HgPd<sub>6</sub>Th (space group P4/mmm, #123)
functional: DFT (r2SCAN)
resistivity–mean free path product along the worst axis: 30.8 ×10⁻¹⁶ Ω m²

CrMn<sub>4</sub>Se<sub>8</sub> (space group R-3m, #166)
functional: DFT (r2SCAN)
resistivity–mean free path product along the worst axis: 38.8 ×10⁻¹⁶ Ω m²
transport spin polarization: 100 %

Zn<sub>3</sub>Zr<sub>3</sub>Sc<sub>2</sub> (space group Immm, #71)
functional: DFT (r2SCAN)
resistivity–mean free path product along the worst axis: 41.9 ×10⁻¹⁶ Ω m²

BiRh<sub>6</sub>Mg<sub>5</sub> (space group Cmmm, #65)
functional: DFT (r2SCAN)
resistivity–mean free path product along the worst axis: 14.2 ×10⁻¹⁶ Ω m²

Ti2IrPtCu2In2 (space group P-4m2)
functional: DFT (r2SCAN)
resistivity–mean free path product along the worst axis: 18.2 ×10⁻¹⁶ Ω m²

MgAgSb (space group Pnma)
functional: DFT (r2SCAN)
resistivity–mean free path product along the worst axis: 145 ×10⁻¹⁶ Ω m²

SnGaSr<sub>2</sub>S<sub>5</sub> (space group Cmc2<sub>1</sub>, #36)
functional: DFT (r2SCAN)
resistivity–mean free path product along the worst axis: 74.5 ×10⁻¹⁶ Ω m²

CoPtB (space group Fdd2)
functional: DFT (r2SCAN)
resistivity–mean free path product along the worst axis: 22.5 ×10⁻¹⁶ Ω m²
transport spin polarization: 50 %

ZnCoSr (space group Imma, #74)
functional: DFT (r2SCAN)
resistivity–mean free path product along the worst axis: 32.5 ×10⁻¹⁶ Ω m²
transport spin polarization: 51 %

Zn<sub>3</sub>Rh<sub>4</sub>W (space group P4/mmm, #123)
functional: DFT (r2SCAN)
resistivity–mean free path product along the worst axis: 23.7 ×10⁻¹⁶ Ω m²

CaMnGe3 (space group P63/mmc)
functional: DFT (r2SCAN)
resistivity–mean free path product along the worst axis: 33.8 ×10⁻¹⁶ Ω m²
transport spin polarization: 5 %

TaTi<sub>2</sub>ScC<sub>4</sub> (space group I4/mmm, #139)
functional: DFT (r2SCAN)
resistivity–mean free path product along the worst axis: 27.2 ×10⁻¹⁶ Ω m²

Al<sub>7</sub>PdSr<sub>2</sub> (space group P-4m2, #115)
functional: DFT (r2SCAN)
resistivity–mean free path product along the worst axis: 36.5 ×10⁻¹⁶ Ω m²

Ga<sub>2</sub>NiYb (space group Cmcm, #63)
functional: DFT (r2SCAN)
resistivity–mean free path product along the worst axis: 13.9 ×10⁻¹⁶ Ω m²

Al<sub>2</sub>AuMn (space group P4/mmm, #123)
functional: DFT (r2SCAN)
resistivity–mean free path product along the worst axis: 11.8 ×10⁻¹⁶ Ω m²
transport spin polarization: 36 %

FeMn<sub>2</sub> (space group Cmcm, #63)
functional: DFT (r2SCAN)
resistivity–mean free path product along the worst axis: 18.6 ×10⁻¹⁶ Ω m²
transport spin polarization: 19 %